Computed values

monoclinic Pd7Al3 (space group C2/m) was studied in optB88-vdW (remark: doubtful: it includes the strain energy of another functional's geometry), where its formation energy from the elements equals -0.7 eV/atom.
Within r2SCAN, orthorhombic FeCo2B (space group Pnma) is found to have a mean density of states in a window of roughly ±0.4 eV centred on E_F of 0.650 states/eV per atom, a spin polarisation near the Fermi level of -56.94 % and a largest single-site spin moment (m_max) of 2.856 μ_B.